Simulation summary

formula & symmetry & case & method & remark & result \\
\hline
In2CuLa & Cmcm, orthorhombic & (001)-oriented surface, 10.9 Å thin film & r2SCAN meta-GGA & - & N(E) within ~0.2 eV of E_F 0.612 states/eV per atom \\
NiV2Se6 & C2/m & - & rVV10 & - & N(E) within ~0.2 eV of E_F 0.339 states/eV per atom \\
Cu4Co3 & R3m, rhombohedral & (11-20)-oriented surface, 5.0 Å thin film & r2SCAN meta-GGA & - & N(E) within ~0.2 eV of E_F 0.518 states/eV per atom; spin polarization near the Fermi level -42.28 %; highest spin magnetic moment among all atomic sites 2.119 Bohr magnetons \\
GaCuPt2 & I4/mmm, tetragonal & (100)-oriented surface, 9.9 Å thin film & HISS+SOC & doubtful & N(E) within ~0.2 eV of E_F 0.254 states/eV per atom \\